First-principles data

We ran r2SCAN on B33 ZrNi (Cmcm) (at 5 GPa) and found that its near-Fermi-level density of states (DOS, window half-width ≈ 0.2 eV) is 0.578 states/eV per atom and its avg. Fermi velocity v$_{F}$ is 3.588 10⁵ m/s.
When ZrSnTe4 (P-4m2) is calculated with LAK, the near-Fermi-level density of states (DOS, window half-width ≈ 0.2 eV) is 0.429 states/eV per atom.